{"compound": "Hf₂Zr₂C₃", "space_group": "P1̄, no. 2", "system": "B replacing C (next to 3 Hf and 3 Zr), 1-in-12 replacement", "method": "MACE-MPA-0 (machine-learned potential)", "substitution energy [eV]": 1.03}
{"compound": "1T-HfS2", "space_group": "P-3m1", "system": "Mg substituting for Hf, 1 in 9", "method": "DFT (r2SCAN)", "remark": "doubtful: it includes the strain energy of another functional's geometry", "substitution energy [eV]": 4.27}
{"compound": "tetragonal Pt₃Al", "space_group": "P4/mbm, no. 127", "system": "In replacing Al, 1-in-8 replacement", "method": "DFT-PBEsol", "substitution energy [eV]": 1.61}
{"compound": "double perovskite Ba2YSbO6", "space_group": "Fm-3m", "system": "Lu substituting for Y, 1 in 4", "method": "DFT-PBEsol", "substitution energy [eV]": 0.06}